Calculated properties

Calculations on CaMn16O32 in P1, #1 with r2SCAN+U yield a net magnetic moment μ of 0.00 Bohr magnetons per atom. With r2SCAN, we obtain for the (20-21) surface of Nb4GaC2 in P63/mmc a surface formation energy of 2.55 J m⁻². Calculations on TiVO4 in P-1, #2 with r2SCAN+U yield a calculated bandgap of 1.02 eV. With r2SCAN, we obtain for tetragonal SrHfO3 in I4/mcm a theoretical density of 7.63 g/cm3, a decomposition energy ΔEd (compound minus competing phases) of 7 meV/atom and an energy of cohesion of 6.98 eV atom⁻¹. Experiment gives SrHfO3 (orthorhombic perovskite, Pnma) a density of 7.6 g/cm³.